Simulation summary

underdense amorphous InGaZnO4 of density 4.75 g/cm³, O atom (bonded to 1 In, 1 Ga and 1 Zn; 3.05 Å from the defect) at interstitial H (charge -1; as H on metal; nearest metals Zn at 1.6 Å, In at 2.5 Å, Zn at 2.7 Å, Zn at 3.0 Å and In at 3.1 Å)
functional: DFT-r2SCAN
remark: not checked against measurements; a learned potential made the glass; usually not the lowest form at this charge; includes a lasting rearrangement of the glass; without the cell's charged background, about 0.2 eV higher per unit of positive charge; with the core hole its sign may differ
initial-state O 1s binding-energy shift (relative to its element's mean in the defect-free film): -0.18 eV
initial-state O 1s binding-energy shift (relative to the same atom without the defect): -0.09 eV